Simulation summary

monoclinic GdAl23Si6O48 (Pm, #6), (001) slab
functional: r²SCAN
surface energy: 0.85 J/m2

CdS2 (Pnnm), (101) surface
functional: r2SCAN+rVV10
surface energy: 0.46 J/m2